| Crystal | Symmetry | System | Method | Remark | Result |
|---|---|---|---|---|---|
| V2Al3 | No. 83 | Cd incorporated on the Al sublattice (Cd(Al)) (next to 6 Al and 6 V), substituted fraction x = 1/18 | DFT (PBEsol) | - | electronic density of states near the Fermi level (within about 0.4 eV) 0.713 states/eV per atom |
| Hf5AgSn3 | No. 193 | neutral Sn vacancy (V(Sn)), supercell of 36 atoms | r2SCAN meta-GGA | - | electronic density of states near the Fermi level (within about 0.4 eV) 0.624 states/eV per atom |
| Hf5TiCN5 | Pm | neutral N vacancy (site 3 of 5), 24-atom cell | r2SCAN meta-GGA | - | electronic density of states near the Fermi level (within about 0.4 eV) 0.298 states/eV per atom |
| InGa3N2As2 | No. 6 | Sn incorporated on the As sublattice (Sn(As)) (next to 3 Ga and 1 In), substituted fraction x = 1/8 | BEEF-vdW | - | electronic density of states near the Fermi level (within about 0.4 eV) 0.138 states/eV per atom |
| Ti4Co7Ge3Si3 | No. 160 | Au incorporated on the Co sublattice (Au(Co)) (12-fold site), substituted fraction x = 1/14 | r2SCAN meta-GGA | - | electronic density of states near the Fermi level (within about 0.4 eV) 0.807 states/eV per atom |
| Ti2NbRu3 | No. 123 | Pd incorporated on the Ru sublattice (Pd(Ru)) (site 3 of 4), Pd doping level: 16.7% | r2SCAN+rVV10 | - | electronic density of states near the Fermi level (within about 0.4 eV) 0.829 states/eV per atom |
| AuCu2InS4 | I-42m | neutral Cu vacancy, 32-atom cell | DFT (PBEsol) | doubtful: the average over energy may be far from the value at the Fermi level itself, and can even change the other way | electronic density of states near the Fermi level (within about 0.4 eV) 0.593 states/eV per atom |
| La3TiAl2O9 | No. 65 | neutral O vacancy (V(O)) (site 2 of 4), supercell of 30 atoms | HSE06 hybrid DFT | - | electronic density of states near the Fermi level (within about 0.4 eV) 0.002 states/eV per atom; net spin magnetic moment per cell 2 Bohr magnetons; maximum atom-resolved spin moment 0.677 Bohr magnetons |
| YPd2Sn | No. 194 | neutral Sn-on-Pd antisite defect (Sn(Pd)), supercell of 32 atoms | r2SCAN meta-GGA | - | electronic density of states near the Fermi level (within about 0.4 eV) 0.458 states/eV per atom |
| HfZrNbN2 | R3m | B substituting for N (next to 3 Hf and 3 Zr), 25% B | DFT (PBEsol) | - | electronic density of states near the Fermi level (within about 0.4 eV) 0.489 states/eV per atom |
| Mn7CrCo | No. 42 | - | DFT (PBEsol) | - | electronic density of states near the Fermi level (within about 0.4 eV) 1.442 states/eV per atom |
| potassium hexafluoroplatinate(V) | No. 166 | Sr incorporated on the K sublattice (Sr(K)), Sr doping level: 25% | r2SCAN meta-GGA | - | electronic density of states near the Fermi level (within about 0.4 eV) 0.867 states/eV per atom |
| Mg3Ag2Ga9 | No. 12 | - | DFT (PBEsol) | - | electronic density of states near the Fermi level (within about 0.4 eV) 0.292 states/eV per atom |
| lutetium monosilicide | No. 11 | - | r2SCAN+SOC | - | electronic density of states near the Fermi level (within about 0.4 eV) 0.425 states/eV per atom |
| Fe7Co5Ni2 | P4/mmm | - | WC | - | electronic density of states near the Fermi level (within about 0.4 eV) 1.014 states/eV per atom; electron spin polarization in an energy window around EF -70.99 %; maximum atom-resolved spin moment 2.739 Bohr magnetons |
| FeNi6 | No. 139 | Li incorporated on the Ni sublattice (Li(Ni)) (site 3 of 3), Li doping level: 3.33% | DFT (PBEsol) | - | electronic density of states near the Fermi level (within about 0.4 eV) 1.290 states/eV per atom; electron spin polarization in an energy window around EF -52.86 %; net spin magnetic moment per cell 29.89 Bohr magnetons; maximum atom-resolved spin moment 2.563 Bohr magnetons |
| SnSiGe4C2 | No. 6 | - | HSE06 hybrid DFT | doubtful | electronic density of states near the Fermi level (within about 0.4 eV) 0.215 states/eV per atom |
| Ti2CSi MAX phase | - | Bi incorporated on the Si sublattice (Bi(Si)), substituted fraction x = 1/8 | r2SCAN+rVV10 | - | electronic density of states near the Fermi level (within about 0.4 eV) 0.385 states/eV per atom |
| calcium nickel nitride | No. 131 | - | HISS | - | electronic density of states near the Fermi level (within about 0.4 eV) 0.357 states/eV per atom |
| La2Pd3AuSb4 | No. 115 | neutral Au-on-La antisite defect (Au(La)), supercell of 30 atoms | r2SCAN+SOC | - | electronic density of states near the Fermi level (within about 0.4 eV) 0.365 states/eV per atom |
| Sc2TiRh5B2 | No. 127 | - | vdW-DF | - | electronic density of states near the Fermi level (within about 0.4 eV) 0.321 states/eV per atom |
| Pt3Ag | I4/mmm | Pb substituting for Ag, 11.1% Pb | HLE17 | - | electronic density of states near the Fermi level (within about 0.4 eV) 1.022 states/eV per atom |
| Nb3S4 | No. 176 | - | GFN1-xTB (tight binding) | - | electronic density of states near the Fermi level (within about 0.4 eV) 0.947 states/eV per atom |
| LaAu4Ag2 | No. 139 | - | r2SCAN+SOC | - | electronic density of states near the Fermi level (within about 0.4 eV) 0.456 states/eV per atom |
| Ba2UCoO6 | No. 225 | W incorporated on the U sublattice (W(U)), substituted fraction x = 1/4 | HSEsol | doubtful | electronic density of states near the Fermi level (within about 0.4 eV) 0.106 states/eV per atom; electron spin polarization in an energy window around EF -100 % |
| Ba5Ag3 | No. 193 | La incorporated on the Ba sublattice (La(Ba)) (14-fold site), substituted fraction x = 1/20 | r2SCAN meta-GGA | - | electronic density of states near the Fermi level (within about 0.4 eV) 1.009 states/eV per atom |
| α-SnO | P4/nmm | Sb substituting for Sn, 25% Sb | DFT-LDA | - | electronic density of states near the Fermi level (within about 0.4 eV) 0.227 states/eV per atom |
| Zr2AgSe4 | No. 141 | - | optB86b-vdW | - | electronic density of states near the Fermi level (within about 0.4 eV) 0.453 states/eV per atom |
| Mg5Au4Ge | No. 123 | neutral Mg vacancy (V(Mg)) (site 2 of 3), supercell of 40 atoms | r2SCAN meta-GGA | - | electronic density of states near the Fermi level (within about 0.4 eV) 0.265 states/eV per atom |
| Hf2MoPd | Fm-3m | - | vdW-DF2 | - | electronic density of states near the Fermi level (within about 0.4 eV) 0.522 states/eV per atom |
| SnGe3Si10 | No. 160 | C incorporated on the Si sublattice (C(Si)) (site 7 of 10), substituted fraction x = 1/30 | r2SCAN meta-GGA | - | electronic density of states near the Fermi level (within about 0.4 eV) 0.085 states/eV per atom |
| Mg2Sc2Ag3Zn | P-4m2 | neutral Sc vacancy, 32-atom cell | r2SCAN meta-GGA | - | electronic density of states near the Fermi level (within about 0.4 eV) 0.575 states/eV per atom |